HSE06-D3(BJ)//r²SCAN+rVV10 run on otherwise clean Si0.5Ge0.5(001)-2×1, strained to the lattice of Si (−2.0%), reaction PHC(CH3)3* → PC(CH3)3* + H* (decomposition of an adsorbed fragment; the group's H moves to a surface Ge atom that is three or more bonds from its site, and its P atom bonds to a surface Si atom that is two bonds from its site) at the two atoms of one dimer (Si-PHC(CH3)3 and Si-H), 2.36 nm² cell (remark: not checked against measurements; one random arrangement of the alloy) finished: reaction energy ΔE = -0.04 eV, best-site reaction energy to the product, among the sites sampled = -0.32 eV
PBEsol run on Ru(0001) with a (2×2) O adlayer at quarter-monolayer coverage in hcp hollows, band of the antisymmetric C-H stretch of CH3 bonded to C (the higher in wavenumber of 2 such; one mode per cell) at the reacting site after the step ZnEt2 → ZnEt* + Et*, 1.0 nm² cell (remark: such values missed their lab check in r2SCAN+rVV10; the product may have lower forms) finished: harmonic wavenumber = 3026 cm⁻¹
rev-vdW-DF2 run on pristine Mo(110), band of the bend of SiH bonded to three Mo (the lower in wavenumber of 2 such; one mode per cell) at the reacting site after the step SiH3(NiPr2) → SiH3* + NiPr2*, 1.1 nm² cell (remark: such values missed their lab check in r2SCAN+rVV10; the product may have lower forms) finished: harmonic wavenumber = 473 cm⁻¹
HSE06 ΔSCF on r²SCAN+rVV10 geometries run on bare, unpassivated (-111) surface of the monoclinic polymorph of ZrO2, surface Zr atom (bonded to 6 O and H; 0.9 Å below the adsorbate-free surface's top heavy atom) beside intact adsorbed SiH3(NiPr2), coverage 0.75 per nm² (remark: its lab check passed, but had no case like this; its calibration, in a metal, may not carry over; less sure for a transition metal in a compound) finished: Zr 3d5/2 core ionization energy (relative to the vacuum level of the surface with no adsorbate, calibrated using one experimental peak) = 186.34 eV
RPBE run on Al diffusion along the coincidence interface of Ru(0001) with O-terminated α-quartz SiO2(0001), matched at 13:4 surface cells, rotated by 13.9°, SiO2 strained by -0.9% and -0.9% (remark: the same calculation in r2SCAN missed its lab check; an idealized interface; may depend on the cell's width) finished: Q along [2-1-10] (formation + migration) = 1.83 eV, Q along [01-10] (formation + migration) = 1.83 eV, change in diffusion activation energy from bulk to boundary (direction of lowest activation energy) = -2.61 eV, Qgb,min − Q_bulk + E_seg = -5.12 eV
rev-vdW-DF2 run on splitting of surface-bound SiBr3Cl into surface-bound SiBr3 and one chlorine adatom on the molybdenum/silicon-terminated (110) face of tetragonal MoSi2 (remark: not checked against measurements) finished: ΔrE for separately adsorbed species = -0.44 eV
harmonic transition-state theory on optB88-vdW//rev-vdW-DF2 run on dissociation step *Hf(NH2)I4 → *HfI4 + *NH2 on the (100) facet of HfN terminated by both Hf and N (remark: the same calculation in rev-vdW-DF2 missed its lab check on barriers) finished: log10 of the forward rate coefficient in s⁻¹ at 200 °C = 2.0, log10 of the forward rate coefficient in s⁻¹ at 300 °C = 3.9, log10 of the forward rate coefficient in s⁻¹ at 400 °C = 5.2, log10 of the site-normalized backward rate constant in s⁻¹ at unit coverages, 300 °C = 3.4
r²SCAN+rVV10 with HSE06 band edges run on GaAlSb2 (P-4m2), Ti on Al's site, an ordered alloy (remark: this method missed its lab check on levels) finished: ZPL energy for electron capture by the +1 charge state = 0.78 eV, reorganization energy for electron capture by the q = +1 defect = 0.07 eV, PL band width W(300 K) for electron capture by the +1 state = 0.14 eV
HSE06 run on wurtzite AlN, Mo atom occupying an Al lattice site, charge 0, spin 1/2, about Cs symmetry, nucleus: N with 3 Al at 1.87 Å and 1 Mo at 2.22 Å, 2.22 Å from the atom with the most spin (remark: the ground state is unsure) finished: PAW-sphere p spin population of the atom = 0.002 electrons
r²SCAN run on diffusion of the Ir self-interstitial along the coincidence interface of IrAl(110) with Ta-terminated WC-type TaN(0001), matched at 9:16 surface cells, rotated by 5.9°, TaN strained by -0.4% and -4.2% (remark: this method missed its lab check; an idealized interface) finished: segregation energy referenced to the identical defect in bulk IrAl (negative values favor segregation) = -3.41 eV
PBEsol run on Os1 Si1 (Pm-3m), anti-site disordering, long-range order parameter 0.75, where 1 is ordered and 0 random, begun with parallel moments (remark: the lattice partly rebuilt itself on relaxing; relaxed without spin) finished: site-averaged absolute magnetic moment = 0.00 μB, largest local magnetic moment magnitude = 0.00 μB
r²SCAN+rVV10 run on CO2 adsorbed on hydroxylated bixbyite In2O3(111), with 3.4 bridging OH per nm², coverage 0.56 per nm², intact (remark: a bond of the surface opens) finished: surface preparation energy (distortion to the adsorption geometry) = 1.79 eV, adsorbate distortion energy = 2.31 eV, adsorbate-slab interaction energy, excluding deformation energies = -5.11 eV, non-local dispersion part of the adsorption energy = -0.23 eV, adsorption-induced change in zero-point energy = 0.07 eV, highest normal-mode wavenumber of the adsorbate in the harmonic approximation = 1680 cm⁻¹
r²SCAN+rVV10 run on unsupported 6-cation-layer (100) slab cleaved from ferroelectric o-Hf0.5Zr0.5O2 (Pca21), polar axis c, Hf and Zr in alternate planes, 1×2 cell, bare, doped with 1 Ba for Hf and 1 O vacancy per 51 Å² cell, dopants in the second cation layer at the face with the lower vacuum level before doping (remark: not checked against measurements; includes a lasting rearrangement of the host; the k-mesh can miss a band edge) finished: E_vac − E_VBM at the face with the higher vacuum level before doping = 7.58 eV, vacuum level minus VBM at the face whose vacuum level was lower before doping = 7.07 eV, EA, face with the higher undoped vacuum level = 3.55 eV, χ, face with the lower vacuum level pre-doping = 3.04 eV, theoretical energy band gap (counting any surface states) = 4.0 eV
a mean-field microkinetic model on RPBE//rev-vdW-DF2 (worse than guessing on published processes) run on thermal ALD of Ir on Ir(111) from Ir(hfac)(CO)2, then chd, doses: 10 Pa for 2 s then 100 Pa for 10 s, with 5 s purges, chd: 1,3-cyclohexadiene, hfac: hexafluoroacetylacetonate (remark: this model missed its lab check; the model has no sink for the precursor's carbon, so any that stays limits growth; no growth of Ir; that may be false, as this functional puts deposition too far uphill) finished: net Ir atom uptake per ALD cycle at 100 °C = 0.00 atoms/nm², net Ir atom uptake per ALD cycle at 200 °C = 0.00 atoms/nm², net Ir atom uptake per ALD cycle at 300 °C = 0.00 atoms/nm², net Ir atom uptake per ALD cycle at 400 °C = 0.00 atoms/nm²
HSE06 run on ordered Hf0.5Zr0.5O2 (Pc), Al atom occupying a Hf lattice site adjacent to a Ta atom occupying a Hf lattice site, polar orthorhombic phase, Hf and Zr in alternate (001) planes, charge +1, spin 1/2, about C1 symmetry, nucleus: Ta with 7 O at 1.92 to 2.28 Å, part of the defect, 4.18 Å from the atom with the most spin (remark: transition-metal guests' couplings missed their lab check; the PAW potential made test molecules' isotropic parts too large; the isotropic part lacks core polarization; in a test radical the isotropic part was over 25% off the all-electron value) finished: ¹⁸¹Ta principal hyperfine constant of smallest magnitude = -0.32 MHz, A(¹⁸¹Ta) principal component (intermediate in magnitude) = -0.52 MHz, ¹⁸¹Ta hyperfine tensor principal value of largest magnitude = 0.57 MHz
r²SCAN run on additional bismuth atom in the amorphous Ni50Zr50 matrix, relaxed from the largest voids, mean over sites (remark: this method missed its lab check; a learned potential made the glass; single hops understate the barrier to diffusion) finished: single-hop diffusion barrier, easiest hop = 1.22 eV